{"formula": "amorphous Ga-Zn-O with Ga:Zn = 2:1", "case": "defect-free, quenched sample 5", "xc": "HSE06 ΔSCF on r2SCAN geometries", "remark": "such values missed their lab check; a learned potential made the glass", "Δ(ΔBE) vs. crystalline β-Ga2O3 (mean O 1s BE minus mean Ga 2p BE) [eV]": -0.07, "change in the average core-level separation Eb(O 1s) − Eb(Zn 2p) compared with the ZnO crystal [eV]": -0.08}
{"formula": "amorphous In-Ga-Zn oxide (In:Ga:Zn = 1:2:1)", "case": "defect-free", "xc": "r2SCAN ΔSCF", "remark": "such values missed their lab check; a learned potential made the glass", "Δ⟨EB(O 1s) − EB(Ga 2p)⟩ relative to crystalline β-Ga2O3, mean of 8 quenched samples [eV]": -0.23, "change in mean BE(O 1s) − BE(Ga 2p), quenched minus crystalline β-Ga2O3, lowest of 8 quenched samples [eV]": -0.28, "change in the mean O 1s − Ga 2p binding-energy difference relative to crystalline β-Ga2O3, highest of 8 quenched samples [eV]": -0.15, "sample-to-sample variation (1σ) of the shift in the average O 1s minus Ga 2p binding-energy separation for 8 quenched samples [eV]": 0.04, "shift of the mean BE(O 1s) − BE(In 3d) versus crystalline In2O3, averaged over 8 quenched samples [eV]": 0.21, "Δ⟨BE(O 1s) − BE(In 3d)⟩ vs crystalline In2O3, min over 8 quenched samples [eV]": 0.08}
{"formula": "amorphous Ga-Zn-O with Ga:Zn = 1:2", "case": "defect-free, quenched sample 5", "xc": "HSE06 ΔSCF on r2SCAN geometries", "remark": "such values missed their lab check; a learned potential made the glass", "Δ(ΔBE) vs. crystalline β-Ga2O3 (mean O 1s BE minus mean Ga 2p BE) [eV]": -0.05, "change in the average core-level separation Eb(O 1s) − Eb(Zn 2p) compared with the ZnO crystal [eV]": -0.18}